DFT results

Q: What does rev-vdW-DF2 give for the reaction Ni(dmap)2* + H* → Ni(dmap)* + Hdmap* on Ni/Si-terminated NiSi(111) precovered with 2.6 H per nm² (1.54 nm² cell, Hdmap: 1-dimethylamino-2-propanol, dmap: 1-dimethylamino-2-propoxide) (remark: the barrier may be far too high, as the path may not begin at the reactant's lowest pose; the barrier may be too low, as DFT didn't follow the whole path)?
A: The d_TS(Ni-O), breaking bond is 1.88 Å, the O···H distance in the TS geometry (bond making) is 1.57 Å, the TS imaginary mode frequency with a frozen slab (absolute value) is 691 cm^-1, the q_ads(TS), net Bader charge is -0.79 e and the zero-point energy correction to the forward activation energy is -0.10 eV.